Computed values

## monoclinic HfO2, Ca-on-Hf substitution paired with a N-on-O substitution, charge +2, spin 1/2, on the O site with 3 Hf at a mean 2.08 Å, about C1 symmetry, nucleus: O with 3 Hf at 2.13 to 2.20 Å and 1 Ca at 2.32 Å, 2.68 Å from the atom with the most spin
PBEsol on HSE06 geometries results
¹⁷O Fermi contact term: -2.16 MHz
¹⁷O anisotropic hfi parameter (A∥ − a)/2: -3.69 MHz
C_Q(¹⁷O): 1.07 MHz
atomic spin population (Voronoi partitioning): 0.023 electrons

## HfO4Zr [Pc, no. 7], Al-on-Zr substitution paired with an Y-on-Zr substitution, polar orthorhombic phase, Hf and Zr in alternate (001) planes, charge -1, spin 1/2, about C1 symmetry, nucleus: O with 1 Hf at 2.05 Å, 1 Zr at 2.12 Å and 1 Y at 2.14 Å, 2.93 Å from the atom with the most spin
HSE06 hybrid DFT results
remark: this charge is never the stable one
¹⁷O Fermi contact term: -3.96 MHz
¹⁷O anisotropic hfi parameter (A∥ − a)/2: -3.70 MHz
C_Q(¹⁷O): 1.47 MHz
EFG asymmetry parameter η: 0.89
atomic spin population (Voronoi partitioning): 0.020 electrons
net s-electron spin within the atom's projector augmented-wave sphere: 0.001 electrons

## monoclinic O2Zr [P21/c, no. 14], Ta-on-Zr substitution paired with a missing O atom, charge 0, spin 1/2, on the O site with 4 Zr at a mean 2.21 Å, about C1 symmetry, nucleus: O with 4 Zr at 2.11 to 2.34 Å, 3.89 Å from the atom with the most spin
DD-PBE0 on HSE06 geometries results
¹⁷O Fermi contact term: -2.52 MHz
¹⁷O anisotropic hfi parameter (A∥ − a)/2: -2.00 MHz
C_Q(¹⁷O): -1.27 MHz
atomic spin population (Voronoi partitioning): 0.020 electrons

## β-Ga2O3, N-on-O substitution paired with a Li interstitial, charge +1, spin 1/2, on the O site with 3 Ga at a mean 1.87 Å, about C1 symmetry, nucleus: O with 3 Ga at 1.84 to 1.96 Å, 2.69 Å from the atom with the most spin
r²SCAN on HSE06 geometries results
remark: in a test radical the isotropic part was over 25% off the all-electron value
¹⁷O Fermi contact term: -22.7 MHz
¹⁷O anisotropic hfi parameter (A∥ − a)/2: -10.4 MHz

## rutile O2Ti [P42/mnm, no. 136], Co-on-Ti substitution, charge -1, spin 2, about D2h symmetry, nucleus: O with 3 Ti at 1.94 to 1.99 Å, 4.5 Å from the atom with the most spin, mean of 2 alike
HSE06 hybrid DFT results
remark: the ground state is unsure
¹⁷O Fermi contact term: -0.40 MHz
¹⁷O anisotropic hfi parameter (A∥ − a)/2: -0.22 MHz
atomic spin population (Voronoi partitioning): 0.004 electrons
p-projected spin magnetization within the atom's PAW sphere: 0.002 electrons

## α-Al2O3 [R-3c], Hf on Al's site next to Mg on Al's site, charge +1, spin 1/2, about C1 symmetry, nucleus: O with 4 Al at 1.89 to 2.07 Å, 2.37 Å from the atom with the most spin
r²SCAN on HSE06 geometries results
remark: in a test radical the isotropic part was over 25% off the all-electron value
¹⁷O Fermi contact term: -47.1 MHz
¹⁷O anisotropic hfi parameter (A∥ − a)/2: -48.1 MHz

## alpha-quartz GeO2, Mg-on-Ge substitution, charge +2, spin 2, about C1 symmetry, nucleus: O with 2 Ge at 1.72 to 1.75 Å, 4.94 Å from the atom with the most spin
DD-PBE0 on HSE06 geometries results
remark: a lower, rearranged state exists; the ground state is unsure
¹⁷O Fermi contact term: 0.29 MHz
¹⁷O anisotropic hfi parameter (A∥ − a)/2: -2.14 MHz
C_Q(¹⁷O): -8.17 MHz
atomic spin population (Voronoi partitioning): 0.042 electrons

## MgO, N-on-O substitution paired with a H interstitial, charge +1, spin 1/2, about Cs symmetry, nucleus: O with 6 Mg at 2.10 to 2.16 Å and 1 H at 2.15 Å, 2.91 Å from the atom with the most spin, mean of 2 alike
PBEsol on HSE06 geometries results
¹⁷O Fermi contact term: -1.64 MHz
¹⁷O anisotropic hfi parameter (A∥ − a)/2: -5.48 MHz
C_Q(¹⁷O): 0.80 MHz
atomic spin population (Voronoi partitioning): 0.034 electrons

## alpha-quartz O2Si [P3221, no. 154], Ge-on-Si substitution paired with a Zr-on-Si substitution, charge -1, spin 1/2, about C1 symmetry, nucleus: O with 1 Si at 1.59 Å and 1 Ge at 1.83 Å, 1.83 Å from the atom with the most spin
r²SCAN on HSE06 geometries results
remark: a lower, rearranged state exists; in a test radical the isotropic part was over 25% off the all-electron value
¹⁷O Fermi contact term: -145 MHz
¹⁷O anisotropic hfi parameter (A∥ − a)/2: -20.8 MHz

## tetragonal HfO4Si [I41/amd, no. 141], Al-on-Si substitution paired with a Ti-on-Hf substitution, charge 0, spin 1/2, about Cs symmetry, nucleus: O with 1 Si at 1.63 Å and 2 Hf at 2.11 to 2.29 Å, 2.85 Å from the atom with the most spin, mean of 2 alike
HSE06 hybrid DFT results
¹⁷O Fermi contact term: -3.22 MHz
¹⁷O anisotropic hfi parameter (A∥ − a)/2: -3.65 MHz
atomic spin population (Voronoi partitioning): 0.018 electrons
net s-electron spin within the atom's projector augmented-wave sphere: 0.001 electrons
p-projected spin magnetization within the atom's PAW sphere: 0.017 electrons